Simulation summary

Ni7Ir3Si4 [#12] was studied in r²SCAN, where its plasma frequency equals 3.22 eV, its rms Fermi velocity equals 2.85 ×10⁵ m/s, its resistivity times mean free path equals 15.0 ×10⁻¹⁶ Ω m², its lowest plasma frequency equals 2.19 eV, its highest plasma frequency equals 4.18 eV and its resistivity times mean free path along best axis equals 9.82 ×10⁻¹⁶ Ω m². Within r²SCAN+rVV10, BaAg2BiS4 [I-42m] is found to have a reflectance (450 nm) of 30 %, a reflectance (550 nm) of 33 %, a reflectance (633 nm) of 28 % and a reflectance (650 nm) of 26 %. LaFe3Al2 [#191] was studied in r²SCAN, where its mean Bader charge (La) equals 1.21 e, its mean Bader charge (Fe) equals -0.75 e and its mean Bader charge (Al) equals 0.53 e. Rb3CrBr6 [R-3c] was studied in r²SCAN+U+rVV10, where its energy of formation equals -1.60 eV/atom. Rb2Pa(IO3)6 [#148] was studied in r²SCAN, where its other spins edge below the valence band top equals 3.42 eV and its other spins edge above the conduction band bottom equals 0.01 eV. Ge4As2Te7 [#166] was studied in r²SCAN+rVV10, where its mean Bader basin volume (Ge) equals 19.7 Å³, its mean Bader basin volume (As) equals 21.1 Å³ and its mean Bader basin volume (Te) equals 32.9 Å³. The Mössbauer signal from 99Ru nuclei in V3Mn2Ru [#123] was studied in r²SCAN, where its isomer shift against Ru metal (Ru) equals 0.09 mm/s, its quadrupole coupling (Ru) equals 0.18 mm/s, its field gradient Vzz (Ru) equals 2.33 ×10²¹ V/m² and its field gradient's asymmetry (Ru) equals 0.00. Cs3BiV2O8 [#164] was studied in r²SCAN shifted to the HSE06 gap, where its refractive index at long wavelengths equals 1.96, its electronic permittivity equals 3.83, its refractive index at 589 nm equals 2.02, its birefringence at long wavelengths equals 0.005, its birefringence at 589 nm equals 0.012 and its Abbe number equals 23.